DFT results

We ran r²SCAN+rVV10 with HSE06 band edges on an α-W(110)/cubic SiGe(110) Schottky contact (remark: this method failed a lab check: a barrier's change between two metals on one substrate) and found that its Schottky barrier Φn is 0.53 eV and its Schottky barrier Φp is 0.47 eV.

We ran r²SCAN with hybrid band edges on the GaN–amorphous Al₀.₆Hf₀.₄O₁.₂₄N₀.₃₁ interface (remark: a learned potential made the glass; this method failed a lab check: barrier for electrons) and found that its conduction band step from GaN to Al₀.₆Hf₀.₄O₁.₂₄N₀.₃₁ is 2.12 eV.

We ran r²SCAN with HSE06 band edges on a film of CoSi₂ on GaN(0001̄) (remark: this method failed its lab check) and found that its Schottky barrier Φn is 0.30 eV and its Schottky barrier Φp is 2.85 eV.

When a film of Mg on BeTe(001) is calculated with r²SCAN with HSE06 band edges (remark: this method failed a lab check: a barrier's change between two contacts on one III–V crystal; this method failed a lab check: a barrier's change between two nitrides or other such compounds on Si or Ge), the Schottky barrier Φn is 1.91 eV and the Schottky barrier Φp is 0.50 eV.

We ran r²SCAN with HSE06 band edges on a film of Mo₂B on ZnO(101̄0) (remark: this method failed its lab check) and found that its Schottky barrier Φn is 0.02 eV and its Schottky barrier Φp is 2.48 eV.

We ran DFT-r2SCAN on Bi_Si substitutional impurity at the PtSi(110)∥Si(111) interface (2D concentration of 1.3×10¹⁴ atoms per cm²) (remark: an idealized interface; this method failed its lab check) and found that its electron Schottky barrier height is 0.36 eV and its SBH for holes is 0.41 eV.

When a film of LaZn₅ on Ge(001) is calculated with r²SCAN with HSE06 band edges (remark: this method failed its lab check), the Schottky barrier Φn is 0.41 eV and the Schottky barrier Φp is 0.25 eV.

When a film of ZrPt₃ on AlGaN₂(101̄0) is calculated with r²SCAN with HSE06 band edges (remark: this method failed its lab check), the Schottky barrier Φn is 2.15 eV and the Schottky barrier Φp is 2.03 eV.

We ran r²SCAN+rVV10 with HSE06 band edges on a cubic LaPb₃(111)/hexagonal InN(0001)A Schottky contact (remark: this method failed a lab check: a barrier's change between two metals on one substrate) and found that its Schottky barrier Φn is -0.45 eV and its Schottky barrier Φp is 1.13 eV.

We ran r²SCAN with HSE06 band edges on a film of HfSi on Ge(001) and found that its Schottky barrier Φn is 0.54 eV and its Schottky barrier Φp is 0.11 eV.

When a cubic CoAl(100)/rock-salt MgO(100) Schottky contact is calculated with r²SCAN+rVV10 with HSE06 band edges (remark: this method failed a lab check: a barrier's change between two metals on one substrate), the Schottky barrier Φn is 2.29 eV and the Schottky barrier Φp is 4.40 eV.

When a film of Hf₅Si₃ on Ge(110) is calculated with r²SCAN with HSE06 band edges, the Schottky barrier Φn is 0.47 eV and the Schottky barrier Φp is 0.18 eV.